| Formula | Space group | Case | Theory | Result |
|---|---|---|---|---|
| HgCd2 | I4/mmm | (110) surface | r2SCAN+rVV10 | work function 3.99 eV |
| ErAgTe<sub>2</sub> | P-42<sub>1</sub>m | (1 0 2) slab | r2SCAN meta-GGA | surface energy 0.44 J/m² |
| YPd<sub>3</sub>Zn<sub>2</sub> | P6<sub>3</sub>/mmc | - | r2SCAN meta-GGA | density 8.84 g/cm³; energy above competing phases 14 meV/atom; cohesive energy 3.96 eV/atom; states at Fermi level 0.45 per eV per atom |
| MnGa<sub>3</sub>(NO<sub>2</sub>)<sub>4</sub>(NO<sub>3</sub>)<sub>16</sub> | P1 | - | HSE06 hybrid DFT | calculated band gap 3.19 eV |